When rhombohedral MnCr2VTe6 (R-3, No. 148) is calculated with r²SCAN, the magnetic anisotropy field μ₀H_K calculated self-consistently with r²SCAN is 16.9 T, the magnetic hardness parameter κ (self-consistent r2SCAN) is 3.94, the upper bound on (BH)_max from self-consistent r2SCAN is 59 kJ/m³ and the magnetization μ_0M (r2SCAN) is 0.54 T. We ran r2SCAN+U on monoclinic SrLa2GeO6 (C2/m, No. 12) (spin-restricted) and found that its formation enthalpy is -3.0 eV atom⁻¹. When Sc6ReAs2 (P-62m) is calculated with derived from VASP (r2SCAN) and from the RPA on formation and cohesion (on r2SCAN's orbitals), the ΔEf(RPA) − ΔEf(DFT) is 0.04 eV atom⁻¹. We ran r²SCAN on CrRe2IrPd2 (Ima2) and found that its maximum on-site magnetic moment is 3.27 μ_B, its saturation magnetization is 0.00 T, its spin polarization ratio at the Fermi energy (absolute value) is 0.00 % and its FM stabilisation energy against the most favourable competing order is -458 meV per magnetic atom. We ran r²SCAN on rhombohedral Y2Fe3Os (R-3m, No. 166) and found that its formation enthalpy is -0.1 eV atom⁻¹. We ran r²SCAN on orthorhombic Sr3AsN (Pnma, No. 62) and found that its V/N is 26 Å3/atom. We ran r2SCAN+rVV10 on rhombohedral ZrSn2O6 (R-3m, No. 166) and found that its formation enthalpy is -2.3 eV atom⁻¹. We ran r2SCAN+rVV10 on trigonal C3Sb4 (P321, No. 150) and found that its V/N is 21 Å3/atom. When tetragonal NbPt3Si (I4/mmm, No. 139) is calculated with r²SCAN, the magnetic moment is 0.0 Bohr magnetons per atom. When triclinic VSeF2 (P-1, No. 2) is calculated with r2SCAN+U+rVV10 (remark: the magnetic order is undecided), the maximum on-site magnetic moment is 1.74 μ_B, the saturation magnetization is 0.00 T, the spin polarization ratio at the Fermi energy (absolute value) is 0.00 % and the FM stabilisation energy against the most favourable competing order is -11 meV per magnetic atom. We ran r²SCAN on monoclinic Fe5CoGeP2 (Pm, No. 6) and found that its bulk modulus B is 115 GPa. We ran r²SCAN on orthorhombic Sc3WN5 (Pnma, No. 62) and found that its magnetic moment is 0.0 Bohr magnetons per atom.